compound & system & method & Mayer bond order of the additional H–B bond between the two reactants & sum of Hirshfeld atomic charges Σq over the fragment from reactant 1 [e] \\
\hline
initial complex of TiH$_2$Br$_2$ with BH$_3$ on the gas-phase ligand-exchange pathway to TiH$_3$Br + BH$_2$Br & singlet spin state & ωB97X-D3(BJ) & 0.69 & 0.08 \\